According to transition-state theory on ωB97M(2)//PBE0-D3(BJ), the gas-phase reaction Ti(NEt2)4 + H2 → TiH(NEt2)3 + HNEt2 (remark: not checked against measurements) has a log10 of the pseudo-first-order rate coefficient (s⁻¹) at 200 °C under 100 Pa of the co-reactant of -9.8, a log10 of the pseudo-first-order rate coefficient (s⁻¹) at 300 °C under 100 Pa of the co-reactant of -7.6 and a log10 of the pseudo-first-order rate coefficient (s⁻¹) at 400 °C under 100 Pa of the co-reactant of -6.0.